Simulation summary

Task: estimate the DFT (PBEsol) result for a neutral Ta vacancy (next to 5 As, 3 P and 3 Ta) in Ta3MoAs4P4 [Cm] (36-atom cell, from the pure elements).
Answer: energy of formation 4.36 eV

Q: What does DFT (LDA) give for a neutral gallium-on-silicon antisite defect (Ga_Si) (4-fold site) in tetragonal La2Ni4GaSi3 [P-4m2] (relative to the pure elements, supercell of 30 atoms) (remark: doubtful: it includes the strain energy of another functional's geometry)?
A: The energy of formation is 0.27 eV.

Q: What does DFT (LDA) give for a neutral lead-site vacancy (V_Pb) in rhombohedral PbCdSe2 [R3m] (relative to the pure elements, supercell of 28 atoms) (remark: doubtful: it includes the strain energy of another functional's geometry)?
A: The energy of formation is 2.54 eV.

Q: What does r2SCAN+D3(BJ) give for a neutral palladium-site vacancy (V_Pd) (next to 10 Cu and 2 Pd) in orthorhombic Pd3Cu5 [Cmmm] (32-atom simulation cell, Cu-rich chemical potentials) (remark: doubtful: it includes the strain energy of another functional's geometry)?
A: The energy of formation is 1.64 eV.

Q: What does DFT (PBEsol) give for a neutral tin-site vacancy (V_Sn) (next to 2 Se and 4 Te) in triclinic Sn2Ge5Se3Te4 [P1] (relative to the pure elements, supercell of 28 atoms)?
A: The energy of formation is 1.08 eV.

Task: estimate the hybrid DFT (HSE06) result for neutral interstitial sulfur (S_i) in hexagonal La3CdAlS7 [P63] (relative to the pure elements, supercell of 24 atoms).
Answer: energy of formation 1.41 eV

Q: What does hybrid DFT (HSE06) give for a neutral Ti-on-Mo antisite in ZrTiMoCu [F-43m] (32-atom cell, from the pure elements) (remark: doubtful: it includes the strain energy of another functional's geometry)?
A: The energy of formation is 0.76 eV.

Task: estimate the r2SCAN+rVV10 result for a neutral selenium-site vacancy (V_Se) (site 8 of 8) in monoclinic ordered Sn0.125Ge0.875Se [Pm] (relative to the pure elements, supercell of 32 atoms).
Answer: energy of formation 2.54 eV

Q: What does r2SCAN+D3(BJ) give for neutral hydrogen in an interstitial position (H_i) in trigonal NbTi2C3 [P-3m1] (relative to the pure elements, supercell of 24 atoms)?
A: The energy of formation is 1.11 eV.

Task: estimate the DFT (r2SCAN) result for neutral carbon in an interstitial position (C_i) in B2 YIn [Pm-3m] (32-atom simulation cell, Y-rich chemical potentials).
Answer: energy of formation 0.27 eV

Task: estimate the PET-OMAD-S (machine-learned potential) result for neutral interstitial titanium (Ti_i) in orthorhombic Ti4N3 [Cmmm] (28-atom simulation cell, N-rich chemical potentials).
Answer: energy of formation 10.21 eV

Task: estimate the r2SCAN+SOC result for a neutral sulfur-site vacancy (V_S) (next to 2 Hf and 1 Sn) in monoclinic SnHf2MoS8 [C2/m] (relative to the pure elements, supercell of 24 atoms) (remark: doubtful: it includes the strain energy of another functional's geometry).
Answer: energy of formation 2.14 eV

Q: What does r2SCAN+SOC give for a neutral zirconium-site vacancy (V_Zr) in hexagonal Zr2RuGa3 [P63/mmc] (relative to the pure elements, supercell of 36 atoms) (remark: doubtful: it includes the strain energy of another functional's geometry)?
A: The energy of formation is 2.08 eV.

Q: What does PET-OMat-S (machine-learned potential) give for a neutral silver-site vacancy (V_Ag) in monoclinic Au2AgTe4 [C2/c] (relative to the pure elements, supercell of 28 atoms)?
A: The energy of formation is 0.66 eV.

Q: What does r2SCAN+rVV10 give for a neutral I vacancy (next to 1 Cs, 3 In and 2 K) in CsKIn2I4 [P2/m] (32-atom cell, from the pure elements) (remark: doubtful: it includes the strain energy of another functional's geometry)?
A: The energy of formation is 3.24 eV.

Task: estimate the PET-MAD-S 1.6 (machine-learned potential) result for a neutral lanthanum-site vacancy (V_La) (20-fold site) in triclinic LaPt5Sb [P-1] (relative to the pure elements, supercell of 42 atoms).
Answer: energy of formation 6.04 eV

Q: What does DFT (PBEsol) give for neutral interstitial yttrium (Y_i) in trigonal Mg3Y3PdCuAl [P3] (relative to the pure elements, supercell of 27 atoms)?
A: The energy of formation is 2.54 eV.

Task: estimate the hybrid DFT (HSE06) result for a neutral W vacancy in WTiMo2Te8 [P-6m2] (48-atom cell, from the pure elements) (remark: doubtful: it includes the strain energy of another functional's geometry).
Answer: energy of formation 3.11 eV

Task: estimate the BEEF-vdW result for a neutral Ti vacancy (site 2 of 3) in Ti5Ga2N3 [R-3m] (40-atom cell, from the pure elements) (remark: doubtful: it includes the strain energy of another functional's geometry).
Answer: energy of formation 3.09 eV

Q: What does DFT (r2SCAN) give for a neutral phosphorus-on-aluminum antisite defect (P_Al) (site 3 of 3) in monoclinic GaAl3As2P2 [Pm] (relative to the pure elements, supercell of 32 atoms)?
A: The energy of formation is 3.47 eV.

Task: estimate the DFT (LDA) result for a neutral tungsten-on-chromium antisite defect (W_Cr) in hexagonal CrV2WN4 [P-6m2] (relative to the pure elements, supercell of 32 atoms) (remark: doubtful: it includes the strain energy of another functional's geometry).
Answer: energy of formation -0.06 eV

Task: estimate the AM05 result for a neutral Cd vacancy (site 4 of 4) in Cd4ZnTe5 [Cm] (30-atom cell, from the pure elements) (remark: doubtful: it includes the strain energy of another functional's geometry).
Answer: energy of formation 2.52 eV

Q: What does r2SCAN+rVV10 give for a neutral arsenic-site vacancy (V_As) (next to 4 Ga) in tetragonal InGa4BAs6 [P-4m2] (relative to the pure elements, supercell of 24 atoms)?
A: The energy of formation is 3.36 eV.

Task: estimate the DFT (LDA) result for a neutral selenium-site vacancy (V_Se) (site 2 of 3) in monoclinic Pb4Sn3S4Se3 [Cm] (relative to the pure elements, supercell of 42 atoms) (remark: doubtful: it includes the strain energy of another functional's geometry).
Answer: energy of formation 2.51 eV